DFT results

[r²SCAN with half a core hole] low-density a-InGaZnO4 (ρ = 5.53 g/cm³), O atom (neighbours Ga at 1.83 Å (which has 4 O), Zn at 1.98 Å (4 O), In at 2.16 Å (5 O), Zn at 2.49 Å (5 O)), sample 6, generated by quenching, no defect introduced, smeared by 1 eV, energy axis anchored to the peak position measured for ZnO (remark: such values missed their lab check; a learned potential made the glass): E_onset (O K-edge, σ = 0.25 Mb) = 532.08 eV, center of gravity of the O K-edge absorption from 528 to 548 eV = 538.77 eV, O K-edge XAS peak position (1st of 2 peaks) = 535.4 eV, energy of the 2nd of 2 maxima in the oxygen K-edge X-ray absorption spectrum = 537.7 eV